* CaY3 [P-6m2]: r2SCAN abs. cross section per particle volume (small sphere in water, 400–700 nm) 22 μm²/μm³, abs. cross section per particle volume (small sphere in water, 700–1350 nm) 5.9 μm²/μm³
* BaZnGa2Ge [Imm2]: r2SCAN abs. cross section per particle volume (small sphere in water, 400–700 nm) 11 μm²/μm³, abs. cross section per particle volume (small sphere in water, 700–1350 nm) 5.1 μm²/μm³
* Hf5TaRh4 [P4/mmm]: r2SCAN abs. cross section per particle volume (small sphere in water, 400–700 nm) 20 μm²/μm³, abs. cross section per particle volume (small sphere in water, 700–1350 nm) 4.7 μm²/μm³
* La3Rh2PtIn3 [P-62m]: r2SCAN abs. cross section per particle volume (small sphere in water, 400–700 nm) 16 μm²/μm³, abs. cross section per particle volume (small sphere in water, 700–1350 nm) 6.5 μm²/μm³
* BaMgAu5Si2 [P4/mmm]: r2SCAN abs. cross section per particle volume (small sphere in water, 400–700 nm) 22 μm²/μm³, abs. cross section per particle volume (small sphere in water, 700–1350 nm) 5.5 μm²/μm³
* Ti4Fe7Ge6 [Im-3m]: r2SCAN abs. cross section per particle volume (small sphere in water, 400–700 nm) 12 μm²/μm³, abs. cross section per particle volume (small sphere in water, 700–1350 nm) 4.8 μm²/μm³
* Ta2CuZn3 [P6_3/mmc]: r2SCAN abs. cross section per particle volume (small sphere in water, 400–700 nm) 18 μm²/μm³, abs. cross section per particle volume (small sphere in water, 700–1350 nm) 4.6 μm²/μm³
* CuNiTe2 [P-4m2]: r2SCAN+rVV10 abs. cross section per particle volume (small sphere in water, 400–700 nm) 33 μm²/μm³, abs. cross section per particle volume (small sphere in water, 700–1350 nm) 7.2 μm²/μm³
* PaPtBe [P6_3/mmc]: r2SCAN abs. cross section per particle volume (small sphere in water, 400–700 nm) 13 μm²/μm³, abs. cross section per particle volume (small sphere in water, 700–1350 nm) 4.0 μm²/μm³
* Re3Pd [P6_3/mmc]: r2SCAN abs. cross section per particle volume (small sphere in water, 400–700 nm) 6.4 μm²/μm³, abs. cross section per particle volume (small sphere in water, 700–1350 nm) 3.4 μm²/μm³
* ordered Ti2Ga0.5Al0.5 [P4/mmm]: r2SCAN abs. cross section per particle volume (small sphere in water, 400–700 nm) 14 μm²/μm³, abs. cross section per particle volume (small sphere in water, 700–1350 nm) 3.9 μm²/μm³
* La4Ir3 [I-43d]: r2SCAN abs. cross section per particle volume (small sphere in water, 400–700 nm) 11 μm²/μm³, abs. cross section per particle volume (small sphere in water, 700–1350 nm) 4.4 μm²/μm³
* Pd4CuTe [Cmcm]: r2SCAN abs. cross section per particle volume (small sphere in water, 400–700 nm) 18 μm²/μm³, abs. cross section per particle volume (small sphere in water, 700–1350 nm) 4.4 μm²/μm³
* V2Ru3 [I4/mmm]: r2SCAN abs. cross section per particle volume (small sphere in water, 400–700 nm) 6.2 μm²/μm³, abs. cross section per particle volume (small sphere in water, 700–1350 nm) 2.4 μm²/μm³
* CaInAl [P-6m2]: r2SCAN abs. cross section per particle volume (small sphere in water, 400–700 nm) 18 μm²/μm³, abs. cross section per particle volume (small sphere in water, 700–1350 nm) 5.3 μm²/μm³
* IrPt2Zn8 [Immm]: r2SCAN abs. cross section per particle volume (small sphere in water, 400–700 nm) 19 μm²/μm³, abs. cross section per particle volume (small sphere in water, 700–1350 nm) 4.9 μm²/μm³
* LaAc2ThP4 [P2/m]: r2SCAN+rVV10 abs. cross section per particle volume (small sphere in water, 400–700 nm) 9.8 μm²/μm³, abs. cross section per particle volume (small sphere in water, 700–1350 nm) 7.1 μm²/μm³
* SrMg2PtIn [I4mm]: r2SCAN abs. cross section per particle volume (small sphere in water, 400–700 nm) 31 μm²/μm³, abs. cross section per particle volume (small sphere in water, 700–1350 nm) 4.5 μm²/μm³
* Sc6Rh2Al [Immm]: r2SCAN abs. cross section per particle volume (small sphere in water, 400–700 nm) 18 μm²/μm³, abs. cross section per particle volume (small sphere in water, 700–1350 nm) 4.9 μm²/μm³
* ScPdAg [Cmcm]: r2SCAN abs. cross section per particle volume (small sphere in water, 400–700 nm) 20 μm²/μm³, abs. cross section per particle volume (small sphere in water, 700–1350 nm) 6.4 μm²/μm³
* TiMnCoGa [Pmmm]: r2SCAN abs. cross section per particle volume (small sphere in water, 400–700 nm) 11 μm²/μm³, abs. cross section per particle volume (small sphere in water, 700–1350 nm) 3.5 μm²/μm³
* Ag4Zn8Ge [Pmm2]: r2SCAN abs. cross section per particle volume (small sphere in water, 400–700 nm) 13 μm²/μm³, abs. cross section per particle volume (small sphere in water, 700–1350 nm) 2.5 μm²/μm³
* SmPdSn [Pnma]: r2SCAN abs. cross section per particle volume (small sphere in water, 400–700 nm) 17 μm²/μm³, abs. cross section per particle volume (small sphere in water, 700–1350 nm) 7.5 μm²/μm³
* Ca4Pd2AgAu [R-3m]: r2SCAN abs. cross section per particle volume (small sphere in water, 400–700 nm) 37 μm²/μm³, abs. cross section per particle volume (small sphere in water, 700–1350 nm) 5.2 μm²/μm³